We ran r²SCAN on LuBiO$_{3}$ (No. 62) and found that its O a-axis RMS displacement at 298 K is 0.091 angstrom, its square root of the b-axis mean-square displacement of O at 298 K is 0.096 angstrom and its rms vibrational amplitude of oxygen in the c direction at 298 K is 0.087 angstrom. When Cu2Ga2Te3S (C2) (at 600 K) is calculated with r2SCAN+rVV10, the 50% thermal conductivity accumulation frequency at 100 nm grain size is 45 cm-1 and the 90% thermal conductivity accumulation frequency at 100 nm grain size is 81 cm-1.